Q: What does vdW-DF-cx give for ZrNbCN (P4/mmm) (-0.5% uniaxial strain along [001])?
A: The density of states within about 0.2 eV of the Fermi level is 0.361 states/eV per atom, the mean Fermi velocity is 7.807 10⁵ m/s, the energy relative to the unstrained cell is 0.607 meV/atom and the uniaxial stress, positive in tension is -3.246 GPa.

Measurements on Ta2O5 (phase not stated) find a density of 8.2 g/cm³ (given as specific gravity).
Q: What does DFT-PBEsol give for Ta₂O₅ (Pmmn)?
A: The lattice constant a is 3.845 Å, the lattice constant b is 13.02 Å, the lattice constant c is 3.867 Å and the density is 7.584 g/cm³.

Q: What does DFT-PBE give for NiSi (Pmmn) (-1.2% uniaxial strain along [010])?
A: The density of states within about 0.2 eV of the Fermi level is 0.295 states/eV per atom, the mean Fermi velocity is 5.570 10⁵ m/s, the energy relative to the unstrained cell is 0.060 meV/atom and the uniaxial stress, positive in tension is -0.243 GPa.

Task: estimate the DFT-PBEsol result for TiSnS₄ (Pc) (+2.4% biaxial strain in the (001) plane, other dimensions held).
Answer: mean distance to the nearest neighbour 2.454 Å and shortest distance from Ti to its first shell of neighbours 2.375 Å

Q: What does DFT-PBEsol give for SnGe₇Si₄ (Cm)?
A: The volume is 22.6 Å³/atom.

Task: estimate the mBJ result for GeHfO₄ (Cmmm).
Answer: mean electron effective mass 0.41 m_e

Task: estimate the GW (G₀W₀@PBE) result for ScAlN2 (P4/mmm).
Answer: calculated smallest direct gap 1.827 eV

Task: estimate the DFT-HSE06 result for TaVO₅ (P2/m) (at 10 GPa).
Answer: calculated smallest direct gap 2.190 eV